At the PBEsol level, interfacial diffusion of Mg along the Ti-terminated Al(111)–TiN(111) coincidence boundary (coincidence-site match of 13:12 surface cells, θ = 16.1°, TiN strain -1.7%, -1.7%) (remark: the same calculation in r2SCAN missed its lab check; an idealized interface) shows a relative energy of substitutional Mg, referenced to the most stable Mg state there of 0.00 eV and an energy of substitutional Mg paired with an Al-site vacancy, relative to the lowest-energy Mg state there of 0.44 eV.
At the RPBE level, Mg interface diffusion at the Ir(111) ∥ α-quartz SiO2(0001) CSL interface (O-terminated) (coincidence-site match of 13:4 surface cells, θ = 13.9°, SiO2 strain -0.4%, -0.4%) (remark: the same calculation in r2SCAN missed its lab check; an idealized interface) shows a relative energy of substitutional Mg, referenced to the most stable Mg state there of 0.11 eV and an energy of substitutional Mg paired with an Ir-site vacancy, relative to the lowest-energy Mg state there of 0.00 eV.